{"formula": "CaSn(BO3)2", "sg": "R-3", "xc": "DFT-r2SCAN", "computed minimum direct band gap [eV]": 5.10}
{"formula": "rhombohedral BiAsTeSe2", "sg": "R3m", "xc": "r2SCAN+rVV10", "net spin moment [μB per atom]": 0.00}
{"formula": "tetragonal HgLa2S4", "sg": "I-42d", "xc": "DFT-HSE06", "computed energy gap [eV]": 2.14}
{"formula": "orthorhombic In2CuSc", "sg": "Cmcm", "xc": "Meep, on r2SCAN+rVV10", "wire-grid extinction ratio (ER) at λ = 365 nm [dB]": 35.3, "wire grid polarizer transmission (365 nm) [%]": 66}
{"formula": "cubic PdRh7", "sg": "Fm-3m", "xc": "DFT-r2SCAN", "bulk modulus B [GPa]": 269}
{"formula": "Ho3CoO6", "sg": "Cmc21", "xc": "DFT-HSE06", "remark": "4f levels left out", "computed minimum direct band gap [eV]": 3.30}
{"formula": "trigonal Sn4NaSe8", "sg": "P-3m1", "xc": "r2SCAN+rVV10", "D_calc [g/cc]": 5.19, "energy relative to competing phases [meV atom⁻¹]": 24, "E_coh [eV atom⁻¹]": 3.36, "DOS at EF [per eV per atom]": 0.24}
{"formula": "WC-type VN", "sg": "P-6m2", "xc": "DFT-r2SCAN", "ωp,mid/ωp,max (principal values)": 1, "flat-surface solar absorptance [%]": 51, "visible light transmittance of a film 10 nm thick [%]": 18, "plasmonic FOM (−Re ε/Im ε) at 532 nm": 0.00, "optical reflectivity at a wavelength of 532 nm [%]": 52, "variation of reflectance R with polarisation at 532 nm [points]": 9}
{"formula": "trigonal NbHf2C3", "sg": "P-3m1", "xc": "DFT-r2SCAN", "net spin moment [μB per atom]": 0.00}
{"formula": "orthorhombic Sc6ZnS4", "sg": "Cmcm", "xc": "DFT-r2SCAN", "clean-limit London penetration depth (r2SCAN, with any spin-orbit correction) [nm]": 92, "clean-limit coherence length (r2SCAN, with any SOC correction) [nm]": 652, "λ⟨ω²⟩ (r2SCAN, with any SOC correction) [meV²]": 221, "electron-phonon-coupling-weighted log-average phonon energy [meV]": 19.3}
{"formula": "rhombohedral ErRbO2", "sg": "R-3m", "xc": "r2SCAN+rVV10", "formation energy per atom [eV atom⁻¹]": -3.07}
{"formula": "orthorhombic ScGe2", "sg": "Cmcm", "xc": "DFT-r2SCAN", "net spin moment [μB per atom]": 0.00}
{"formula": "monoclinic Ag3Pd6Ge", "sg": "P21/m", "xc": "DFT-r2SCAN", "formation energy per atom [eV atom⁻¹]": -0.20}
{"formula": "rhombohedral Y2PS", "sg": "R-3m", "xc": "DFT-r2SCAN", "bulk modulus B [GPa]": 92}
{"formula": "tetragonal Ga3AgP2Se2", "sg": "P-4m2", "xc": "DFT-r2SCAN", "mean atomic volume [A^3/atom]": 22.5}
{"formula": "monoclinic C6O3N6", "sg": "P21", "xc": "r2SCAN+rVV10", "shear modulus μ [GPa]": 4, "modulus of elasticity [GPa]": 10}